Task: estimate the HSE06 result for a complex of a N interstitial defect and N on the C site in 4H-silicon carbide (space group P6$_3$mc) (on the hexagonal site of C, net spin 1 μB at charge +1 and 0 μB at charge 0, in a metastable form at charge +1) (remark: such values missed their lab check).
Answer: reorganisation energy λ for q = +1, starting at the q = 0 equilibrium geometry 0.50 eV, S$_{HR}$ in charge state +1, from the geometry of charge state 0 7.2, effective mode energy in charge state +1, one-dimensional +1/0 configuration coordinate 63 meV, reorganisation energy λ for q = 0, starting at the q = +1 equilibrium geometry 0.56 eV, S$_{HR}$ in charge state 0, from the geometry of charge state +1 7.7 and effective mode energy in charge state 0, one-dimensional +1/0 configuration coordinate 68 meV

Task: estimate the HSE06 result for Si on the Al site in corundum (alumina) (net spin 0 μB at charge +1 and 1 μB at charge 0) (remark: one charge is never the lowest (negative U); from an extrapolated curve; such values missed their lab check).
Answer: reorganisation energy λ for q = 0, starting at the q = +1 equilibrium geometry 2.20 eV and S$_{HR}$ in charge state 0, from the geometry of charge state +1 44

Q: What does HSE06 give for C on O's site in HfO2 (space group Pca21) (on the O site with 4 Hf neighbours at a mean 2.18 Å, net spin 0 μB at charge +4 and 1 μB at charge +3, in a metastable form at charge +3) (remark: it has rearranged away from the named sites; such values missed their lab check)?
A: The reorganisation energy λ for q = +4, starting at the q = +3 equilibrium geometry is 1.39 eV, the S$_{HR}$ in charge state +4, from the geometry of charge state +3 is 67, the effective mode energy in charge state +4, one-dimensional +4/+3 configuration coordinate is 17 meV, the effective mode energy in charge state +3, one-dimensional +4/+3 configuration coordinate is 18 meV and the emission linewidth at 0 K for hole capture by the +3 charge state is 0.47 eV.